Relaxed structures from a DFT study of CO adsorbed on Co/Si-terminated CoSi(100) precovered with 3.4 CO per nm²

They can include metastable forms and reference structures, such as a clean host or a free molecule. Learned potentials proposed many of the starting structures, and made any amorphous part.

A slab (C5Co48O5Si48), relaxed in rev-vdW-DF2 with the first 48 atoms held:
106
Lattice="12.4992 0 0 -3.1248 9.3744 0 0 0 22.5" pbc="T T F"
Co 0 2.219 6
Co 6.25 2.219 6
Co 3.125 5.344 6
Co 9.374 5.344 6
Co 0 8.469 6
Co 6.25 8.469 6
Si 0.983 0 6.055
Si 7.232 0 6.055
Si 4.107 3.125 6.055
Si 10.357 3.125 6.055
Si 0.983 6.25 6.055
Si 7.232 6.25 6.055
Si 4.687 0.58 6.874
Si 10.937 0.58 6.874
Co 2.468 1.562 6.929
Co 8.718 1.562 6.929
Si 1.562 3.704 6.874
Si 7.812 3.704 6.874
Co -0.657 4.687 6.929
Co 5.593 4.687 6.929
Si -1.562 6.829 6.874
Si 4.687 6.829 6.874
Co 2.468 7.812 6.929
Co 8.718 7.812 6.929
Co 4.687 2.468 8.21
Co 10.937 2.468 8.21
Co 1.562 5.593 8.21
Co 7.812 5.593 8.21
Co -1.562 8.718 8.21
Co 4.687 8.718 8.21
Si 0.58 1.562 8.264
Si 6.829 1.562 8.264
Si 3.704 4.687 8.264
Si 9.954 4.687 8.264
Si 0.58 7.812 8.264
Si 6.829 7.812 8.264
Co 5.344 0 9.139
Co 11.594 0 9.139
Si 3.125 0.983 9.084
Si 9.374 0.983 9.084
Co 2.219 3.125 9.139
Co 8.469 3.125 9.139
Si 0 4.107 9.084
Si 6.25 4.107 9.084
Co -0.906 6.25 9.139
Co 5.344 6.25 9.139
Si 3.125 7.232 9.084
Si 9.374 7.232 9.084
Co 0.011 2.22 10.423
Co 6.265 2.222 10.42
Co 3.137 5.347 10.419
Co 9.387 5.332 10.414
Co 0.009 8.474 10.425
Co 6.266 8.476 10.426
Si 0.985 0 10.498
Si 7.238 0.011 10.493
Si 4.114 3.131 10.49
Si 10.36 3.125 10.5
Si 0.985 6.258 10.49
Si 7.235 6.25 10.485
Si 4.704 0.568 11.294
Si 10.95 0.558 11.304
Si 1.578 3.692 11.292
Si 7.828 3.691 11.294
Co -0.66 4.692 11.343
Co 5.587 4.695 11.342
Si -1.555 6.815 11.303
Si 4.702 6.819 11.293
Co 2.456 7.818 11.343
Co 8.734 7.777 11.296
Co 2.462 1.568 11.351
Co 8.718 1.565 11.362
Co 4.733 2.44 12.599
Co 10.988 2.46 12.618
Co 1.608 5.565 12.599
Co 7.857 5.573 12.595
Co -1.522 8.694 12.623
Co 4.719 8.688 12.594
Si 0.606 1.5 12.887
Si 6.851 1.487 12.877
Si 3.726 4.618 12.864
Si 9.967 4.634 12.875
Si 0.596 7.736 12.874
Si 6.849 7.76 12.866
Si 3.204 0.881 13.431
Si 0.085 4.009 13.43
Si 6.323 4.013 13.426
Si 3.2 7.129 13.426
Si 9.429 7.166 13.435
Co 8.449 9.29 13.417
Si 9.472 0.885 13.472
Co 2.25 2.994 13.567
Co 8.473 3.009 13.56
Co -0.881 6.104 13.566
Co 5.362 6.122 13.561
Co 2.235 9.236 13.571
C 5.466 0 15.318
C 2.357 3.124 15.313
C 8.596 3.143 15.308
C -0.803 6.244 15.314
C 5.497 6.276 15.305
O 5.59 6.391 16.449
O 5.546 0.109 16.465
O 2.442 3.233 16.459
O 8.684 3.258 16.453
O -0.74 6.353 16.462

A slab (C5Co48O5Si48), relaxed in rev-vdW-DF2 with the first 48 atoms held:
106
Lattice="12.4992 0 0 -3.1248 9.3744 0 0 0 22.5" pbc="T T F"
Co 0 2.219 6
Co 6.25 2.219 6
Co 3.125 5.344 6
Co 9.374 5.344 6
Co 0 8.469 6
Co 6.25 8.469 6
Si 0.983 0 6.055
Si 7.232 0 6.055
Si 4.107 3.125 6.055
Si 10.357 3.125 6.055
Si 0.983 6.25 6.055
Si 7.232 6.25 6.055
Si 4.687 0.58 6.874
Si 10.937 0.58 6.874
Co 2.468 1.562 6.929
Co 8.718 1.562 6.929
Si 1.562 3.704 6.874
Si 7.812 3.704 6.874
Co -0.657 4.687 6.929
Co 5.593 4.687 6.929
Si -1.562 6.829 6.874
Si 4.687 6.829 6.874
Co 2.468 7.812 6.929
Co 8.718 7.812 6.929
Co 4.687 2.468 8.21
Co 10.937 2.468 8.21
Co 1.562 5.593 8.21
Co 7.812 5.593 8.21
Co -1.562 8.718 8.21
Co 4.687 8.718 8.21
Si 0.58 1.562 8.264
Si 6.829 1.562 8.264
Si 3.704 4.687 8.264
Si 9.954 4.687 8.264
Si 0.58 7.812 8.264
Si 6.829 7.812 8.264
Co 5.344 0 9.139
Co 11.594 0 9.139
Si 3.125 0.983 9.084
Si 9.374 0.983 9.084
Co 2.219 3.125 9.139
Co 8.469 3.125 9.139
Si 0 4.107 9.084
Si 6.25 4.107 9.084
Co -0.906 6.25 9.139
Co 5.344 6.25 9.139
Si 3.125 7.232 9.084
Si 9.374 7.232 9.084
Co 0.016 2.227 10.426
Co 6.258 2.225 10.425
Co 3.136 5.345 10.423
Co 9.389 5.347 10.42
Co 0.013 8.457 10.414
Co 6.262 8.472 10.419
Si 0.985 0.001 10.485
Si 7.234 0.009 10.49
Si 4.11 3.125 10.498
Si 10.363 3.136 10.492
Si 0.986 6.25 10.5
Si 7.238 6.256 10.49
Si 4.695 0.566 11.303
Si 10.951 0.57 11.293
Co 2.485 1.528 11.296
Co 8.705 1.569 11.344
Si 1.576 3.683 11.304
Si 7.828 3.694 11.294
Si -1.546 6.817 11.294
Si 4.703 6.818 11.292
Co 2.465 7.817 11.343
Co 8.712 7.82 11.342
Co -0.656 4.69 11.362
Co 5.587 4.693 11.351
Co 4.727 2.445 12.623
Co 10.968 2.44 12.594
Co 1.614 5.585 12.618
Co 7.858 5.566 12.598
Co -1.518 8.698 12.595
Co 4.733 8.691 12.598
Si 0.599 1.511 12.865
Si 6.846 1.487 12.875
Si 3.731 4.626 12.888
Si 9.976 4.613 12.874
Si 6.85 7.745 12.863
Si 0.592 7.759 12.876
Si 3.179 0.917 13.435
Si 9.45 0.881 13.426
Co 2.199 3.041 13.417
Si 6.328 4.007 13.433
Si 3.209 7.135 13.43
Si 9.447 7.139 13.427
Si 0.098 4.01 13.472
Co 8.486 2.989 13.57
Co -0.902 6.134 13.56
Co 5.374 6.121 13.566
Co 2.243 9.229 13.566
Co 8.487 9.248 13.56
C 11.748 0.037 15.303
C 8.603 3.142 15.316
C -0.786 6.262 15.309
C 5.479 6.266 15.312
C 2.321 9.372 15.314
O 11.842 0.161 16.447
O 5.509 0.108 16.462
O 8.691 3.265 16.46
O -0.703 6.373 16.455
O 5.561 6.388 16.457

A slab (C5Co48O5Si48), relaxed in rev-vdW-DF2 with the first 48 atoms held:
106
Lattice="12.4992 0 0 -3.1248 9.3744 0 0 0 22.5" pbc="T T F"
Co 0 2.219 6
Co 6.25 2.219 6
Co 3.125 5.344 6
Co 9.374 5.344 6
Co 0 8.469 6
Co 6.25 8.469 6
Si 0.983 0 6.055
Si 7.232 0 6.055
Si 4.107 3.125 6.055
Si 10.357 3.125 6.055
Si 0.983 6.25 6.055
Si 7.232 6.25 6.055
Si 4.687 0.58 6.874
Si 10.937 0.58 6.874
Co 2.468 1.562 6.929
Co 8.718 1.562 6.929
Si 1.562 3.704 6.874
Si 7.812 3.704 6.874
Co -0.657 4.687 6.929
Co 5.593 4.687 6.929
Si -1.562 6.829 6.874
Si 4.687 6.829 6.874
Co 2.468 7.812 6.929
Co 8.718 7.812 6.929
Co 4.687 2.468 8.21
Co 10.937 2.468 8.21
Co 1.562 5.593 8.21
Co 7.812 5.593 8.21
Co -1.562 8.718 8.21
Co 4.687 8.718 8.21
Si 0.58 1.562 8.264
Si 6.829 1.562 8.264
Si 3.704 4.687 8.264
Si 9.954 4.687 8.264
Si 0.58 7.812 8.264
Si 6.829 7.812 8.264
Co 5.344 0 9.139
Co 11.594 0 9.139
Si 3.125 0.983 9.084
Si 9.374 0.983 9.084
Co 2.219 3.125 9.139
Co 8.469 3.125 9.139
Si 0 4.107 9.084
Si 6.25 4.107 9.084
Co -0.906 6.25 9.139
Co 5.344 6.25 9.139
Si 3.125 7.232 9.084
Si 9.374 7.232 9.084
Co 0.012 2.208 10.414
Co 6.262 2.223 10.419
Co 3.133 5.35 10.425
Co 9.391 5.351 10.426
Co 0.011 8.469 10.423
Co 6.265 8.472 10.42
Si 0.986 0 10.5
Si 7.238 0.007 10.49
Si 4.109 3.133 10.49
Si 10.36 3.125 10.485
Si 0.985 6.25 10.498
Si 7.238 6.261 10.493
Si 4.703 0.568 11.292
Si 10.953 0.567 11.294
Co 2.465 1.567 11.343
Co 8.712 1.571 11.341
Si 1.57 3.691 11.303
Si 7.826 3.695 11.293
Co -0.64 4.652 11.296
Co 5.58 4.694 11.344
Si -1.549 6.808 11.304
Si 4.703 6.818 11.294
Co 2.462 7.818 11.351
Co 8.718 7.814 11.362
Co 4.732 2.441 12.598
Co 10.981 2.449 12.595
Co 1.602 5.569 12.623
Co 7.843 5.564 12.594
Co -1.511 8.71 12.618
Co 4.733 8.69 12.598
Si 0.592 1.509 12.876
Si 6.85 1.495 12.863
Si 3.721 4.612 12.876
Si 9.974 4.636 12.866
Si 6.851 7.738 12.874
Si 0.606 7.75 12.888
Si 3.209 0.884 13.429
Si 9.447 0.889 13.426
Si 0.054 4.041 13.435
Si 6.324 4.006 13.426
Co -0.926 6.165 13.417
Si 3.203 7.132 13.433
Si 9.472 7.134 13.472
Co 2.243 2.979 13.567
Co 8.486 2.998 13.56
Co 5.36 6.114 13.57
Co 2.249 9.245 13.566
Co 8.472 9.258 13.56
C 5.478 0.016 15.312
C 11.711 0.01 15.309
C 2.318 3.119 15.315
C 8.619 3.157 15.304
C 5.476 6.265 15.316
O 8.71 3.276 16.448
O 5.559 0.137 16.457
O 11.791 0.119 16.455
O 2.377 3.226 16.462
O 5.562 6.387 16.461

A slab (C5Co48O5Si48), relaxed in rev-vdW-DF2 with the first 48 atoms held:
106
Lattice="12.4992 0 0 -3.1248 9.3744 0 0 0 22.5" pbc="T T F"
Co 0 2.219 6
Co 6.25 2.219 6
Co 3.125 5.344 6
Co 9.374 5.344 6
Co 0 8.469 6
Co 6.25 8.469 6
Si 0.983 0 6.055
Si 7.232 0 6.055
Si 4.107 3.125 6.055
Si 10.357 3.125 6.055
Si 0.983 6.25 6.055
Si 7.232 6.25 6.055
Si 4.687 0.58 6.874
Si 10.937 0.58 6.874
Co 2.468 1.562 6.929
Co 8.718 1.562 6.929
Si 1.562 3.704 6.874
Si 7.812 3.704 6.874
Co -0.657 4.687 6.929
Co 5.593 4.687 6.929
Si -1.562 6.829 6.874
Si 4.687 6.829 6.874
Co 2.468 7.812 6.929
Co 8.718 7.812 6.929
Co 4.687 2.468 8.21
Co 10.937 2.468 8.21
Co 1.562 5.593 8.21
Co 7.812 5.593 8.21
Co -1.562 8.718 8.21
Co 4.687 8.718 8.21
Si 0.58 1.562 8.264
Si 6.829 1.562 8.264
Si 3.704 4.687 8.264
Si 9.954 4.687 8.264
Si 0.58 7.812 8.264
Si 6.829 7.812 8.264
Co 5.344 0 9.139
Co 11.594 0 9.139
Si 3.125 0.983 9.084
Si 9.374 0.983 9.084
Co 2.219 3.125 9.139
Co 8.469 3.125 9.139
Si 0 4.107 9.084
Si 6.25 4.107 9.084
Co -0.906 6.25 9.139
Co 5.344 6.25 9.139
Si 3.125 7.232 9.084
Si 9.374 7.232 9.084
Co 0.015 2.222 10.42
Co 6.26 2.22 10.423
Co 3.137 5.332 10.414
Co 9.387 5.347 10.419
Co 0.016 8.476 10.426
Co 6.258 8.475 10.425
Si 0.989 0.011 10.493
Si 7.234 0.001 10.498
Si 4.11 3.125 10.501
Si 10.363 3.131 10.49
Si 0.985 6.25 10.485
Si 7.234 6.258 10.49
Si 4.7 0.559 11.304
Si 10.953 0.569 11.294
Si 1.578 3.692 11.295
Si 7.827 3.693 11.292
Co -0.662 4.695 11.342
Co 5.59 4.693 11.343
Si -1.548 6.82 11.293
Si 4.694 6.816 11.302
Co 2.484 7.777 11.296
Co 8.705 7.818 11.343
Co 2.468 1.565 11.363
Co 8.711 1.568 11.351
Co 10.983 2.44 12.599
Co 4.739 2.461 12.618
Co 1.607 5.574 12.595
Co 7.858 5.566 12.598
Co -1.531 8.689 12.594
Co 4.727 8.695 12.622
Si 0.601 1.487 12.878
Si 6.855 1.501 12.887
Si 3.718 4.635 12.875
Si 9.975 4.619 12.864
Si 6.846 7.737 12.871
Si 0.599 7.761 12.865
Si 9.452 0.882 13.432
Si 0.073 4.014 13.427
Si 6.333 4.011 13.43
Si 9.45 7.13 13.425
Si 3.18 7.166 13.435
Co 2.199 9.29 13.417
Si 3.222 0.885 13.473
Co 2.224 3.01 13.56
Co 8.499 2.996 13.566
Co -0.887 6.123 13.56
Co 5.369 6.106 13.566
Co 8.483 9.236 13.572
C 2.35 3.149 15.307
C 8.601 3.139 15.312
C -0.753 6.288 15.303
C 5.456 6.261 15.312
C 8.58 9.367 15.32
O -0.66 6.413 16.447
O 11.774 0.095 16.468
O 2.442 3.269 16.452
O 8.681 3.258 16.458
O 5.527 6.383 16.458
